DFT results

Within r2SCAN+rVV10, Al3Sc(111)/N-terminated tungsten carbide-type TaN(10−12) is found to have a spacing of 1.24 Å. Within r2SCAN+rVV10, P63/mmc Hf(10-11) on I41/amd HfSiO4(100) (remark: this method failed a lab check: work of separation) is found to have a work of separation of 1.84 J/m².